DFT results

migration of the N atom deeper into NiAl at its Al-terminated (100) surface, 1.5 × 10¹⁴ N atoms/cm², from the preferred adsorption site to the preferred site up to 2.15 Å below the surface; BEEF-vdW on rescaled rev-vdW-DF2 geometries (remark: not checked against measurements); Ea (overall, without ZPE): 2.40 eV
amorphous SiO₂ surface with 4.1 OH groups per square nanometer, reaction O-H* + O-Pd(hfac)* → (O)2Pd* + Hhfac (later ligand exchange; following O-H* + Pd(hfac)2 → O-Pd(hfac)* + Hhfac; the grafted Pd is bonded to one O and one OH of the surface), 1.45 nm² supercell; RPBE//r²SCAN+rVV10 (remark: r2SCAN+rVV10 missed its lab check on barriers; may be largely strain; one patch of a glass that a learned potential made; the path ends above the lowest product, and the step's own rise may be far lower); effective barrier with desorption included (largest climb from any state to a later one along the reaction path): 2.09 eV
F-covered Ru(101̄0) (1.1 F atoms per nm² on the terrace), etch step *RuF4 + *F → RuF5(g) (the Ru is an adatom, and takes F from the terrace), 0.92 nm² surface cell; r²SCAN+rVV10 (remark: not checked against measurements; other bonds change too; r2SCAN+rVV10's magnetism here may be an artefact; the open-shell product is less sure); overall activation energy with desorption included, taken as the largest climb from any state to a later one: 6.52 eV
F in-diffusion at Mo(321) (stepped surface), weakest-bound of 6 F adatoms per supercell (10.8 atoms/nm²), from its preferred subsurface site in the top 2.15 Å to its preferred site 2.15 to 4.3 Å below the surface, others still adsorbed; BEEF-vdW on rescaled rev-vdW-DF2 geometries (remark: not checked against measurements); Ea (overall, without ZPE): 0.78 eV
adsorbate-free α-Al₂O₃(11̄02), etch step (*Cl)2(*O)2AlCl → the surface without it + AlCl3(g) (AlCl3 leaving; once the site has reacted with 3 HCl), 1.22 nm² surface cell; HSE06-D3(BJ)//r²SCAN+rVV10 (remark: not checked against measurements; a lower path may exist; other bonds change too; the products lie above the transition state; the saddle covers only part of the step); effective barrier (largest energy rise from an earlier to a later state along the pathway, including desorption): 3.13 eV
outward diffusion of hydrogen at the Si/Ti-terminated C54-TiSi₂(131) surface, axes a < b < c, 1.4 H atoms/nm², from its most stable site 2.15 to 4.3 Å deep to that up to 2.15 Å deep; r²SCAN+rVV10 on rescaled rev-vdW-DF2 geometries (remark: not checked against measurements); Ea (overall, without ZPE): 0.39 eV